Within ωB97M-V/SMD//B3LYP-D4 with no outer waters, the aqueous conversion of [Cu(C3H4N2)3(H2O)2]²⁺ (square pyramidal, doublet, ligand bound by 3 ring N, protonated at ring N ×3) to [Cu(C3H4N2)3(H2O)3]²⁺ (octahedral, doublet, ligand bound by 3 ring N, protonated at ring N ×3) (balanced by liquid water; ligand, in any protonation state: imidazole) (remark: not checked against measurements) is found to have a standard Gibbs energy difference (products − reactants) at 25 °C of 5.7 kJ/mol.
Within HSE06, Al on B's site next to B on N's site in h-BN (P63/mmc) (at the measured lattice, charge +1, spin 1/2, about Cs symmetry, nucleus: B with 2 B at 1.59 to 1.60 Å, part of the defect and with the most spin) (remark: in a test radical the isotropic part was over 25% off the all-electron value) is found to have a principal ¹¹B hyperfine coupling constant of smallest magnitude of 165 MHz, a principal ¹¹B hyperfine coupling constant with the second-largest absolute value of 167 MHz, a principal ¹¹B hyperfine coupling constant with the largest absolute value of 252 MHz and a core polarisation term of the ¹¹B isotropic HFCC of -32.4 MHz.
A metal with a share of the trapped electrons at interstitial H (charge -1; with two electrons trapped on metals) in amorphous multicomponent oxide with In, Ga and Zn cations in a mole ratio of 2:1:2 was studied in r²SCAN ΔSCF (remark: not checked against measurements; a learned potential made the glass; most sites may ionize in a larger cell; most sites include a lasting rearrangement of the glass; most sites are probably less stable than at charge +1), where its 1σ scatter in ΔEB(Zn 2p) over 13 sites where the atom is Zn equals 0.38 eV.
The reaction Hf* + 4 F* + CH3SH(g) → Hf vacancy + HfF3(SCH3)(g) + HF(g) at a top Hf atom (originally bonded to 6 F; already out on the surface, 6.3 Å from its lattice site) on fluorinated m-HfO2(-111) with 18.3 F/nm² (rebuilt surface geometry, in-plane cell area 1.31 nm²) was studied in RPBE//r²SCAN+rVV10 (remark: r2SCAN+rVV10 missed its lab check on which materials etch; the surface has many rebuilt forms, and lower ones may exist; the surface is metastable, as it has a lower form), where its overall reaction energy, normalized per atom removed equals 1.90 eV.
Within HSE06 ΔSCF on r²SCAN geometries, a metal with a share of the trapped electrons at an O vacancy (charge 0) in amorphous multicomponent oxide with In, Ga and Zn cations in a mole ratio of 3:1:1 (remark: not checked against measurements; a learned potential made the glass; some sites may ionize in a larger cell; some sites aren't minima in HSE06; some sites include a lasting rearrangement of the glass) is found to have an In 3d core-level shift (CLS) averaged over 39 In sites and referenced to the mean In binding energy in the defect-free film of -0.30 eV, a minimum In 3d core-level shift (CLS) across 39 In sites, referenced to the mean In binding energy in the defect-free film of -0.93 eV, a shift in In 3d core-electron binding energy (ΔCEBE) from the In average of the film without defects, maximum of 39 indium sites of 0.17 eV, a 1σ scatter in ΔEB(In 3d) over 39 sites where the atom is In of 0.28 eV, an average In 3d binding energy shift of the 6 In atoms coordinated by 3 O, with respect to the In average in the defect-free film of -0.16 eV and an average In 3d binding energy shift of the 24 In atoms coordinated by 4 O, with respect to the In average in the defect-free film of -0.31 eV.
Within r²SCAN ΔSCF on r²SCAN+rVV10 geometries, a C atom (bonded to 2 H, O and C) of intact adsorbed EtOH on hydroxyl-covered α-Al2O3(1-102) bearing 4.1 bridging and 4.1 terminal OH per nm² (adsorbate coverage of 0.82 per nm²) (remark: not checked against measurements) is found to have a C 1s BE shift vs. the C bonded to C, O and 2 H in ethanol vapour of -0.54 eV, an initial-state part of the C 1s shift (relative to C bonded to 2 H, O and C in gaseous EtOH) of 0.63 eV and a final-state (screening) part of the C 1s shift (relative to C bonded to 2 H, O and C in gaseous EtOH) of -1.17 eV.
Within r²SCAN+rVV10//rev-vdW-DF2, MoO2Br(ads) → MoOBr(ads) + O(ads) on Si-terminated Mo5Si3(110) (remark: this method puts whole depositions too far uphill) is found to have a reaction energy with each species adsorbed separately of -0.42 eV.
Within r²SCAN+rVV10, the reaction Si3H8(g) → Si3H7* + H* (dissociative adsorption) at two bonded surface atoms (bare Ge and bare Ge) on otherwise H-covered Ge(110) (1.36 nm² cell) is found to have a zero-point vibrational contribution to the activation energy out of the adsorbed precursor state of -0.04 eV, a ZPE correction to the apparent activation barrier, measured from the separated reactants of -0.02 eV, a ΔZPE_ads before reaction of 0.02 eV and a ΔE_ZPE of the product state, referenced to the separated reactants of 0.04 eV.